Formula	Symmetry	Case	Functional	Remark	Result
orthorhombic Ti3Ru	Immm	-	SCAN	-	volume 15 Å³ per atom
Cu2In	Cmcm	+1% biaxial strain in the (001) plane	WC	-	density of states within about 0.2 eV of the Fermi level 0.282 states/eV per atom
HgZn4STe4	R3m	+0.5% uniaxial strain along [1-100]	r²SCAN	-	lowest optical phonon at the zone centre (negative if imaginary) 19.06 cm⁻¹
monoclinic LaScNi2Ga2	C2/m	-	r²SCAN	-	density of states within about 0.4 eV of the Fermi level 0.762 states/eV per atom
trigonal CsCdTlCl6	P312	biaxial ε∥ = -1.5%, (0001) plane	GGA-PBEsol	-	energy relative to the unstrained cell 1.400 meV/atom; mean in-plane stress, positive in tension -0.441 GPa
CaSnF6	P312	at 8 GPa	GW (G₀W₀@PBE)	-	calculated smallest direct gap 9.779 eV
monoclinic LuCuSe2	C2/m	-	GGA-PBEsol	without LO-TO splitting	highest zone-center phonon 213 cm⁻¹
Mg2PH	R-3m	-	TM	doubtful	hole mass (harmonic mean over directions) 0.485 m_e